Simulation summary

Th2Pt2Au (space group P4/mbm, #127)
functional: r2SCAN meta-GGA
crystallographic density Dx: 15.00 g/cc
ΔE vs. competing phases: -3 meV per atom
cohesive energy per atom: 6.48 eV/atom
D(EF): 0.69 per eV per atom

AgAl3As2Te2 (space group P-4m2)
functional: r2SCAN meta-GGA
bulk modulus B0: 60 GPa

FeNiAs4 (space group P2/m, #10)
functional: r2SCAN meta-GGA
magnetic moment: 0.00 Bohr magnetons per atom

CdPSe2S (space group C2/m, #12)
functional: HSE06+D3
ΔHf: -0.43 eV/atom

Kurrol's salt (NaPO3) (space group P21/c, #14), (10-2) face
functional: band alignment in G0W0 (on r2SCAN's bands)
G₀W₀ ionization energy (IE) of the lowest-energy facet: 9.96 eV
E_vac − E_CBM (G0W0, most stable face): 0.80 eV

Cd2ZnS3 (space group Imm2, #44), gap: HSE06, wavelength: 589, thickness: 500
functional: r2SCAN meta-GGA
calculated Kane parameter Ep for the transition across the lowest direct bandgap: 2.88 eV

SrSbF5 (space group Pbcm, #57)
functional: r2SCAN meta-GGA
ΔHf: -3.27 eV/atom

NaAg3TiSe4 (space group P-43m, #215)
functional: r2SCAN+rVV10
shear modulus: 7 GPa
modulus of elasticity: 21 GPa